With SevenNet-l3i5 (machine-learned potential), we obtain for rhombohedral GaTiBr6 (R-3) a wavenumber of the lowest-lying optical phonon at the Brillouin zone centre (negative if imaginary) of 11.32 cm⁻¹.
With AM05, we obtain for tetragonal In2Zn5S8 (I-4m2) (remark: doubtful: it includes the strain energy of another functional's geometry) a formation energy per atom of -0.74 eV atom⁻¹.
Calculations on triclinic C20H14F4O4 (P-1) (pressurized to 1 GPa) with HSE06+D3(BJ) yield a calculated lowest direct band-gap energy E_dir of 3.520 eV.
Calculations on tetragonal GaCuPd2 (P4/mmm) (biaxially strained by +1.6% in the (001) plane) with PBEsol+SOC yield a mean density of states in a window of roughly ±0.2 eV centred on E_F of 0.204 states/eV per atom and an avg. Fermi velocity v_F of 6.305 10⁵ m/s.
Calculations on monoclinic La4GeAsTe2 (P2/m) (biaxially strained by -1% in the (010) plane) with PBEsol yield a volume of 30.5 Å3/atom.
Calculations on tetragonal AuPt2Sc (P4/mmm) with PBEsol yield a R(589 nm) of 64.40 %, a real part of the complex refractive index at 589 nm of 5.480, an imaginary part of the refractive index at 589 nm of 4.426, an imaginary part of the refractive index at 193 nm of 1.681 and a wavenumber of the lowest-lying optical phonon at the Brillouin zone centre (negative if imaginary) of 111.6 cm⁻¹.
With PBEsol, we obtain for tetragonal ZnAt2 (I-42d) a static dielectric constant of 8.2.
Calculations on MgPt2Si2 (Cmcm) with MACE-MPA-0 (machine-learned potential) yield a Hill shear modulus of 37.50 GPa, a modulus of elasticity (Hill average) of 103.4 GPa, a maximum phonon frequency at Γ (simulation cell) of 386.4 cm⁻¹, a Hill-averaged Poisson ratio of 0.379, a polycrystalline longitudinal sound velocity of 4.540 km s⁻¹ and a v_t (polycrystal) of 2.005 km s⁻¹.
With HSE06, we obtain for Sr2Ti2O5 (P4/mmm) a mean density of states in a window of roughly ±0.2 eV centred on E_F of 0.154 states/eV per atom, a single-crystal elastic constant C11 of 334.3 GPa, a single-crystal elastic constant C12 of 135.1 GPa, a single-crystal elastic constant C13 of 76.82 GPa, a single-crystal elastic constant C33 of 166.0 GPa and a single-crystal elastic constant C44 of -50.93 GPa.
With EV93, we obtain for monoclinic VTiCdO4 (Cm) a net magnetic moment μ of 0.41 μ_B/atom.
With HSE06+D3(BJ), we obtain for monoclinic C12H6S6 (C2/c) (using the C12H6Se6 cell parameters) a calculated energy band gap of 1.86 eV.
Calculations on cubic SnAu2Mn (Fm-3m) (ε_[111] = -0.75%, uniaxial) with MS2 yield a calculated energy band gap of 0.00 eV.